orthorhombic Rb2AsP2 (space group Fmmm, #69) by DFT-r2SCAN → calculated density 3.07 g cm⁻³, energy above the convex hull of competing phases 14 meV/atom, atomisation energy per atom 2.78 eV atom⁻¹